When the aqueous cleavage of the Si-C bond of SiF3-CH2Cl (a cluster model of a low-k film, as made or after a plasma) by water (3 further explicit waters, in pure water, associative path) is calculated with ωB97M-V/SMD//B3LYP-D4 (remark: this method missed its lab check; no saddle was found, so a constrained structure stands in for it), the ΔE‡_el (separated reactants → TS1, Si-O bond formation) is -18.7 kJ/mol.
When the rupture of the Si–N linkage upon HF2⁻ attack on SiF3–NHSiH3 (a molecular model of silicon nitride) in aqueous media (6 further explicit waters, etchant at 1 mol/L, associative path) is calculated with ωB97M-V/SMD//B3LYP-D4 (remark: this method missed its lab check; the vibrations don't confirm a saddle), the ΔE‡_el (separated reactants → TS1, Si-O bond formation) is -7.7 kJ/mol.